Task: estimate the HSE06 hybrid DFT result for Y2PtP (Amm2, #38).
Answer: calculated band gap 0.00 eV

Q: What does MACE-MPA-0 (machine-learned potential) give for ordered In0.8Ga0.2P (I-4, #82)?
A: The volume is 25.5 Å³ per atom.

Task: estimate the r2SCAN meta-GGA result for Cs2K2ZnP2 (R-3m, #166) (biaxial ε∥ = +0.75%, (11-20) plane) (remark: without LO-TO splitting).
Answer: highest zone-center phonon 409 cm⁻¹

Task: estimate the HSE06 hybrid DFT result for KNa2Au3P2 (R-3m).
Answer: calculated band gap 0.90 eV

Task: estimate the r2SCAN meta-GGA result for SbAsN2O2 (P1, #1).
Answer: density 4.095 g/cm³, mean distance to the nearest neighbour 1.771 Å, mean distance from Sb to its 4 nearest neighbours 1.936 Å and mean distance from As to its 4 nearest neighbours 1.744 Å

Task: estimate the HSE03 result for Cr4Pd (Fmmm, #69) (in the V4Pd lattice).
Answer: density of states within about 0.2 eV of the Fermi level 0.798 states/eV per atom

Q: What does HSE06 hybrid DFT give for Cs3PS3 (R3m, #160) (uniaxial [1-100] strain of +1.5%)?
A: The volume is 35.7 Å³ per atom.

Q: What does DFT (PBEsol) give for TaNb5AsP5 (Imm2, #44)?
A: The volume is 15.8 Å³ per atom.